transition-state theory on rev-vdW-DF2//r2SCAN+rVV10 run on bare W(110), reaction SiH3(NSi2H6) → SiH2(NSi2H6)* + H* at a full inhibitor layer of (dimethylamino)trimethylsilane (bound by SiMe3(NMe2) → SiC5H14N* + ½ H2; 2.0 per nm²), less one molecule per cell,, 1.48 nm² cell, gas at 10 Pa (remark: not checked against measurements; assumes that the H is carried off; with estimated vibrations) finished: log₁₀ of the net reaction rate per surface site (s⁻¹) at 150 °C, side reactions ignored = 4.4, log₁₀ of the net reaction rate per surface site (s⁻¹) at 250 °C, side reactions ignored = 4.3, log₁₀ of the net reaction rate per surface site (s⁻¹) at 350 °C, side reactions ignored = 4.3
transition-state theory on optB88-vdW//r2SCAN+rVV10 run on bare TiN(100) surface, reaction [C4H9S]* + Ru(tmm)(CO)3 → [C4H9S]Ru(tmm)(CO)2* + CO (Ru(tmm)(CO)3 = tricarbonyl(trimethylenemethane)ruthenium) at a full inhibitor layer of butanethiol (bound by BuSH → C4H9S* + ½ H2; 5.6 per nm²), supercell area 1.78 nm², p_gas = 10 Pa (remark: not checked against measurements; from a constrained structure, not a true saddle; its electronic state is in doubt; the final products' energy is unknown; the reference layer relaxed to a lower form; with estimated vibrations) finished: log₁₀ of the net reaction rate per surface site (s⁻¹) at 150 °C, side reactions ignored = -58.4, log₁₀ of the net reaction rate per surface site (s⁻¹) at 250 °C, side reactions ignored = -47.7, log₁₀ of the net reaction rate per surface site (s⁻¹) at 350 °C, side reactions ignored = -40.4
transition-state theory on ωB97M-V//r2SCAN+rVV10 run on amorphous SiO2 with 4.1 OH/nm², reaction [C5H9O2]* + MoO2Cl2 → Cl* + [C5H9O2]MoO2Cl at a full inhibitor layer of pivalic acid (bound by tBuCOOH + OH* → C5H9O2* + H2O; 2.8 per nm²), less one molecule per cell,, supercell area 1.45 nm², p_gas = 10 Pa (remark: not checked against measurements; one patch of a glass that a learned potential made; the slab has a lower form; with estimated vibrations) finished: log₁₀ of the net reaction rate per surface site (s⁻¹) at 250 °C, side reactions ignored = -10.8, log₁₀ of the net reaction rate per surface site (s⁻¹) at 400 °C, side reactions ignored = -8.6, log₁₀ of the net reaction rate per surface site (s⁻¹) at 550 °C, side reactions ignored = -7.2
transition-state theory on r2SCAN+rVV10 run on amorphous Al2O3 with 7.2 OH/nm², reaction O-H* + MoO2Cl2 → O-MoO2Cl* + HCl at a full inhibitor layer of CF3COOH (bound by CF3COOH + OH* → C2O2F3* + H2O; 3.6 per nm²), less one molecule per cell,, supercell area 1.11 nm², p_gas = 10 Pa (remark: not checked against measurements; one patch of a glass that a learned potential made; the slab has a lower form; with estimated vibrations) finished: log₁₀ of the net reaction rate per surface site (s⁻¹) at 250 °C, side reactions ignored = 1.8, log₁₀ of the net reaction rate per surface site (s⁻¹) at 400 °C, side reactions ignored = 1.1, log₁₀ of the net reaction rate per surface site (s⁻¹) at 550 °C, side reactions ignored = 0.7
transition-state theory on rev-vdW-DF2//r2SCAN+rVV10 run on amorphous Si3N4 with 4.3×10¹⁴ cm⁻² NH2 and 4.3×10¹⁴ cm⁻² NH, reaction N-H* + SiMe3(OMe) → N-SiMe3* + MeOH (SiMe3(OMe) = methoxytrimethylsilane), supercell area 1.16 nm², p_gas = 10 Pa (remark: this method missed its lab check on sticking probabilities; a higher saddle may lie on the way; its edge-sharing tetrahedra may be unusually reactive; one patch of a glass that a learned potential made; the slab has a lower form) finished: log₁₀ of the net reaction rate per surface site (s⁻¹) at 150 °C, side reactions ignored = -11.3, log₁₀ of the net reaction rate per surface site (s⁻¹) at 250 °C, side reactions ignored = -9.7, log₁₀ of the net reaction rate per surface site (s⁻¹) at 350 °C, side reactions ignored = -8.6, log₁₀ of the net reaction rate per surface site (s⁻¹) at 450 °C, side reactions ignored = -7.8
transition-state theory on rev-vdW-DF2//r2SCAN+rVV10 run on bare Ru(0001), reaction AlEt3 → AlEt2* + Et* (AlEt3 = triethylaluminium) at a full inhibitor layer of aniline (bound by aniline → C6H6N* + ½ H2; 1.9 per nm²), less one molecule per cell,, 1.57 nm² cell, gas at 10 Pa (remark: not checked against measurements; an unconfirmed saddle; the product can fall back, so it assumes a further step that takes 1 s; with estimated vibrations) finished: log₁₀ of the net reaction rate per surface site (s⁻¹) at 150 °C, side reactions ignored = 2.8, log₁₀ of the net reaction rate per surface site (s⁻¹) at 250 °C, side reactions ignored = 2.2, log₁₀ of the net reaction rate per surface site (s⁻¹) at 350 °C, side reactions ignored = 1.9
transition-state theory on optB88-vdW//r2SCAN+rVV10 run on amorphous HfO2 with 6.7 OH/nm², reaction O-H* + HfI4 → O-HfI3* + HI at a full inhibitor layer of butylphosphonic acid (bound by BuPO3H2 + OH* → PC4H10O3* + H2O; 3.3 per nm²), less one molecule per cell,, supercell area 1.19 nm², p_gas = 10 Pa (remark: not checked against measurements; from a constrained structure, not a true saddle; one patch of a glass that a learned potential made; the products lie above the transition state; with estimated vibrations) finished: log₁₀ of the net reaction rate per surface site (s⁻¹) at 150 °C, side reactions ignored = 1.5, log₁₀ of the net reaction rate per surface site (s⁻¹) at 250 °C, side reactions ignored = 3.4, log₁₀ of the net reaction rate per surface site (s⁻¹) at 350 °C, side reactions ignored = 3.2